First-principles data

| compound | system | method | shortest nonbonded C···F distance between adsorbate C and surface F [Å] | largest change in C–F bond distance upon adsorption [Å] |
|---|---|---|---|---|
| CF2 adsorbed on the fluorinated α-Al2O3(0001) surface with a bridging F density of 15.3 nm⁻² | 0.73 intact molecules per nm² | r2SCAN+rVV10 | 3.07 | 0.001 |